polar orthorhombic (Pca21) HfO2 with uncompensated vacancies on 3.12% of the O sites, (111) film at -2% biaxial strain, Hf32O62 cell, uniform polarization reversal through the tetragonal structure
functional: r2SCAN meta-GGA
remark: not checked against measurements
switching barrier: 64.2 meV per formula unit
energy of the reversed state relative to the start, with the dopants left in place: -1.8 meV per formula unit
spontaneous polarization (half the charge switched along c): 57.4 μC/cm²

β-Si3N4(0001) with 6.0 NH2 and 6.0 NH per nm², etch step (*N)2SiF2 + H2S(g) → (*N)SiF2(SH) + *NH (H2S breaking the Si-N back bond; once the site has reacted with 1 HF; the site also has a dative bond to *NH2), 1.50 nm² cell
functional: RPBE//r2SCAN+rVV10
remark: r2SCAN+rVV10 missed its lab check on barriers
activation barrier (from the adsorbed state): 3.35 eV
transition-state energy (relative to the separated reactants): 3.32 eV
reverse barrier: 2.88 eV

(111)-oriented cubic L12 Al3Li at a coverage of one nitrogen adatom per cell, slab cell with in-plane area A = 111 Å^2
functional: LAK + Boltzmann transport
remark: the same calculation in r2SCAN missed its lab check on pure metals
diffuseness 1 - p of electron scattering (share of drift momentum lost, 0 if specular): 0.737
added resistivity times thickness per surface of a thick film: 10.86 μΩ cm nm
diffuse-scattering cross-section per defect: 5.8 Å²
rise in resistivity times thickness over the clean surface's, scaled to one defect per nm²: 0.86 μΩ cm nm

amorphous InGaZnO4 with a low mass density of 5.53 g cm⁻³, Zn atom (bonded to 4 O; to 5 O without the defect; 3.63 Å from the defect) at an O vacancy holding one H (charge +1; as H on metal; the missing O was bonded to 2 In and 1 Ga; nearest metals In at 2.0 Å, In at 2.2 Å, Ga at 2.9 Å, Ga at 3.1 Å and Zn at 3.2 Å)
functional: LAK on r2SCAN geometries
remark: such values missed their lab check; a learned potential made the glass
quadrupole coupling C_Q of ⁶⁷Zn: -21.0 MHz

gas-phase dissociative ionization e⁻ + TiCl3(NEt2) → TiCl3⁺ + NEt2 + 2 e⁻
functional: r2SCAN-D4//ωB97X-D3(BJ)
remark: not checked against measurements
thermochemical threshold energy at 0 K: 11.85 eV

F-43m InP host with beryllium incorporated at 1.56% of the indium lattice positions (3.1×10²⁰ cm⁻³), periodic impurity array (q = 0), undoped r2SCAN+rVV10 latt. params., w/o SOC
functional: r2SCAN meta-GGA
remark: not checked against measurements
number of free holes per dopant: 1

Cu_2 on the (101) surface of α-cristobalite SiO2 bearing 4.9 F atoms per nm², lowest-energy structure found, unreacted with the surface
functional: DFT (PBEsol)
remark: the same calculation in r2SCAN+rVV10 missed its lab check
binding energy per atom against isolated adatoms (positive if bound): 1.34 eV
energy to detach one atom as an isolated adatom: 2.69 eV
energy per atom relative to the bulk metal: 2.65 eV
binding energy per atom against free atoms (positive if bound): 1.43 eV

short-circuited Ir(111)/wurtzite GaN(0001)/Ir(111) capacitor, 8 cation planes thick, fcc Ir strained to fit the film, abrupt single-domain model, at the interface that the polarization points toward
functional: r2SCAN+rVV10
remark: not checked against measurements; the film reconstructed here
areal density of contacts from the film's Ga to the electrode's Ir: 26.6 per nm²
shortest length of contacts from the film's Ga to the electrode's Ir: 2.48 Å
mean length of contacts from the film's Ga to the electrode's Ir: 2.77 Å

unmodified (001) face of monoclinic-phase HfO2, etch step *OH + *OH → *O + H2O(g) (H2O forming from OH and a neighbouring OH; once the site has reacted with 2 HBr), in-plane supercell area: 1.06 nm2
functional: transition-state theory on rev-vdW-DF2//r2SCAN+rVV10
remark: not checked against measurements; the initial surface may have a lower form; the products lie above the transition state; the surface is metastable, as it has a lower form
log10 of the rate constant of crossing the barrier in s⁻¹ (25 °C): -7.6
log10 of the rate constant of crossing the barrier in s⁻¹ (250 °C): 1.2
log10 of the rate constant of crossing the barrier in s⁻¹ (600 °C): 5.9

(001) slab in vacuum with 2 cation layers cleaved from bulk α-PbO2-type GeO2 (space group Pbcn), indexed with a = 4.3 Å, b = 5.3 Å, c = 4.8 Å, no adsorbates
functional: r2SCAN+rVV10
remark: not checked against measurements; the film left that phase as it relaxed, and what it became depends on the search; the k-mesh can miss a band edge
ionisation energy (mean of both faces): 8.64 eV
electron affinity (mean of both faces): 4.55 eV
calculated band gap (counting any surface states): 4.09 eV

hydroxylated β-Ga2O3(010) slab with terminal and bridging OH densities of 5.8 and 5.8 nm⁻², respectively, plus 0.7 adsorbed HCl per nm², in-plane supercell area: 1.37 nm2
functional: r2SCAN+rVV10
remark: from a provisional projection
mean ICOHP of the intact back bonds to O before the modification (surface Ga bonded to 1 Cl of the added atoms): -4.88 eV
mean ICOHP of the intact back bonds to O after the modification (surface Ga bonded to 1 Cl of the added atoms): -4.87 eV

a-InGaO (In:Ga = 1:1), Ga atom (bonded to 6 O; 3.74 Å from the defect) at an O vacancy holding one H (charge -1; as H on metal; the missing O was bonded to 3 In and 1 Ga; nearest metals Ga at 1.7 Å, In at 1.8 Å, In at 2.5 Å, Ga at 3.6 Å and Ga at 3.7 Å)
functional: LAK on r2SCAN geometries
remark: such values missed their lab check; a learned potential made the glass; metals trap two of the electrons, and in HSE06 such forms are almost never as stable as charge +1
quadrupole coupling C_Q of ⁷¹Ga: -14.7 MHz

Ge-substituted 4H-SiC (P63mc, dopant concentration 3.8×10²⁰ cm⁻³, 0.781% of Si positions), ordered neutral h-site dopants, 4 C neighbors, undoped-host lattice (r2SCAN), site sym. 3m, w/o SOC
functional: TASK on r2SCAN geometries
remark: not checked against measurements; another form is close in energy, and other methods may prefer it
number of free carriers per dopant in the host's bands: 0.00

graphene with an adsorbed Ni_2 cluster, lowest-energy structure found, unreacted with the surface
functional: r2SCAN+rVV10
remark: this method missed its lab check
binding energy per atom against isolated adatoms (positive if bound): 0.68 eV
energy to detach one atom as an isolated adatom: 1.36 eV
energy per atom relative to the bulk metal: 2.98 eV
binding energy per atom against free atoms (positive if bound): 1.87 eV

a-GaZnO (Ga:Zn = 5:1), O atom (bonded to 3 Ga; 3.10 Å from the defect) at interstitial H (charge +1; as a hydroxyl; nearest metals Ga at 2.4 Å, Zn at 2.4 Å, Ga at 2.6 Å, Ga at 3.1 Å and Ga at 3.2 Å)
functional: LAK on r2SCAN geometries
remark: such values missed their lab check; a learned potential made the glass
quadrupole coupling C_Q of ¹⁷O: 5.31 MHz

bare RuAl(110) surface, N atom (bonded to 2 H and C, and to Ru of the surface) of intact adsorbed MeNH2, surface coverage 1.00 nm⁻²
functional: PBEsol ΔSCF on r2SCAN+rVV10 geometries
remark: its lab check passed, but had no case like this
core-level N 1s binding energy (from the Fermi level, calibrated to one measured line): 400.11 eV